Computed values

crystal & symmetry & system & theory & remark & surface energy per unit area [J/m²] \\
\hline
KNaW$_2$O$_6$(201) slab & P4/mmm, no. 123 & - & r2SCAN & - & 1.13 \\
Al2IrO6 & P-31c & (0001) surface & r2SCAN & may be polar & 1.23 \\
cubic BaVO$_3$(211) slab & - & - & r2SCAN & - & 0.52 \\
Sc4Co3B4 & P6/mmm & (0001) surface & r2SCAN & - & 1.93 \\